First-principles data

Task: estimate the mTASK result for a neutral vacancy on the W sublattice (V_W) in NbWTi2C4 in R-3m (supercell of 32 atoms).
Answer: mean density of states in a window of roughly ±0.4 eV centred on E_F 0.246 states/eV per atom

Q: What does DFT-LDA give for a Cu-for-Ag substitution (Cu_Ag) (site 2 of 4) in AgAl in Fmm2 (sublattice concentration 1/12)?
A: The mean density of states in a window of roughly ±0.4 eV centred on E_F is 0.357 states/eV per atom.

Q: What does DFT-LDA give for In3Te4 in R-3m?
A: The mean density of states in a window of roughly ±0.4 eV centred on E_F is 0.279 states/eV per atom.

Q: What does DFT (PBEsol) give for a neutral Co-on-Si antisite (Co_Si) (next to 4 Co, 2 Ge, 4 Ru and 4 Si) in Ru3Co3Ge2Si4 in Amm2 (supercell of 36 atoms)?
A: The mean density of states in a window of roughly ±0.4 eV centred on E_F is 0.579 states/eV per atom, the spin polarization near E_F is 4.55 %, the net spin magnetic moment per cell is 0.511 Bohr magnetons and the max. atomic spin moment m_s is 0.413 Bohr magnetons.